First-principles data

- C2H10O3S (P21/c): r2SCAN+rVV10 energy above hull 97 meV/atom, cohesive energy 3.73 eV/atom, density 1.35 g/cm³